Calculated properties

## NiFeTi2O6 (#1)
r2SCAN+U results
max. atomic moment: 3.40 μB
saturation magnetic polarisation J_s: 0.00 T
ferromagnetic stabilization energy relative to the lowest competing magnetic order: -2 meV per magnetic atom